First-principles data

Within HSE12, the (100) surface of CsNa2CuS2 (I4/mmm) (9.9 Å film) is found to have a calculated minimum vertical band gap of 2.860 eV.

ordered In0.6Al0.4As0.2Sb0.8 (C2, no. 5) was studied in HSE, where its calculated minimum vertical band gap equals 0.992 eV and its hole eff. mass (directional harmonic avg.) equals 0.130 m_0.

the PbTe2 (001) surface (Pa-3, no. 205) (thickness t = 7.6 Å) was studied in HSEsol, where its calculated minimum vertical band gap equals 1.352 eV.

Within HSE06+D3, a two-dimensional crystal of ScI3 (R-3, no. 148) (number of layers: 1) is found to have a calculated minimum vertical band gap of 3.454 eV.

Within HSE, the SrPtWO6 (11-20) surface (P312, no. 149) (thickness t = 7.9 Å) (remark: doubtful: a missing or small moment may come from starting with too little spin, or none) is found to have a calculated minimum vertical band gap of 1.614 eV.

Within MVS, Ag2SnTiS4 (Pmn21, no. 31) is found to have a calculated minimum vertical band gap of 1.395 eV.

the BaAs2P (001) surface (C2/m, no. 12) (thickness t = 9.0 Å) was studied in HSE, where its calculated minimum vertical band gap equals 0.485 eV.

the LaSO (110) surface (Cmce, no. 64) (thickness t = 5.4 Å) was studied in HSE06@PBE, where its calculated minimum vertical band gap equals 3.270 eV.